wurtzite aluminum nitride (P63mc, no. 186), Hf(Al)–Zr(Al) center, charge 0, spin 1, about Cs symmetry, nucleus: Al with 4 N at 1.87 to 1.92 Å, 4.67 Å from the atom with the most spin | r²SCAN on HSE06 geometries (remark: the ground state is unsure) | aluminum-27 nuclear quadrupole coupling eQV_zz/h -4.26 MHz | spin-up minus spin-down electron count in the atom's Voronoi cell 0.010 electrons
corundum (alumina), Ca(Al)–Zr(Al) center, charge +2, spin 1, about C1 symmetry, nucleus: Al with 6 O at 1.79 to 2.16 Å, 2.16 Å from the atom with the most spin | HSE06 | aluminum-27 nuclear quadrupole coupling eQV_zz/h -7.08 MHz | nuclear quadrupole coupling asymmetry η 0.87 | spin-up minus spin-down electron count in the atom's Voronoi cell -0.007 electrons | spin-up minus spin-down s occupation in the atom's PAW sphere -0.003 electrons | spin-up minus spin-down p occupation in the atom's PAW sphere -0.004 electrons | d-orbital spin population in the atom's PAW sphere -0.001 electrons